DFT results

Cu2ZnTiTe4 [P-42m] / HSE06 / calculated min. direct gap 2.03 eV / volumetric mass density 5.52 g/cm3 / energy above the convex hull of competing phases -9 meV atom⁻¹
AlSi3C3N [P3m1] / HSE06 / calculated min. direct gap 4.58 eV / volumetric mass density 3.24 g/cm3 / energy above the convex hull of competing phases 26 meV atom⁻¹
YSi3O [P-3m1] / HSE06 / calculated min. direct gap 1.95 eV
SiC [Pbca] / HSE06 / calculated min. direct gap 3.94 eV; vs experiment: SiC (cubic, F-43m): smallest direct gap = 6.0 eV (300 K)